CaSnGeO5 [P-1] by r2SCAN -> bulk modulus 115 GPa
YAu2Zn3 [P6/mmm], (10-11) surface by r2SCAN -> work function 4.36 eV
ZnMg2S3 [No. 36] by HSE06 -> net magnetic moment μ 0.00 μB per atom
TmTlTe2 [No. 166] by Boltzmann equation in r2SCAN -> fractional contribution of intermode tunnelling to κ_ph at room temperature from the phonon Boltzmann equation in r2SCAN 7.21 %, ratio of largest to smallest principal lattice thermal conductivity at room temperature from the phonon Boltzmann equation at the r²SCAN level 1.33, smallest principal value of the lattice thermal conductivity tensor at room temperature from the Boltzmann transport equation with r²SCAN 0.79 W m⁻¹ K⁻¹, r2SCAN Boltzmann-equation mean phonon linewidth relative to frequency at room temperature 3.34 %, r²SCAN-calculated mean κ_ph at room temperature 0.966 W m⁻¹ K⁻¹
Zr5N6 [No. 12] by r2SCAN -> heat of formation -1.84 eV/atom
(110) Zn2BaO3 surface [No. 33] by r2SCAN -> VBM depth below vacuum 3.90 eV
PtCuLa4Ba2O10 [No. 65] by r2SCAN+U (remark: the magnetic order is undecided) -> largest atom-resolved magnetic moment 0.63 μ_B, saturation magnetisation μ_0M_s 0.04 T, E(lowest non-FM order) − E(FM) 0.0 meV per magnetic atom
(001) Sn2HgCaP4 surface [No. 82] by r2SCAN+rVV10 (remark: may be polar) -> γ_surf 0.75 J m⁻²
Nb2LaRb2O7 [No. 63] by r2SCAN -> theoretical density 5.54 g/cm^3, energy relative to competing phases -25 meV/atom, cohesive energy per atom 6.10 eV/atom, N(E_F) 0.10 per eV per atom
tetradymite-type Hf2PTe2 by r2SCAN -> net magnetic moment μ 0.00 μB per atom
Y3As2Te [Immm] by r2SCAN -> net magnetic moment μ 0.00 μB per atom
Sc2SeS [No. 160] by r2SCAN -> net magnetic moment μ 0.00 μB per atom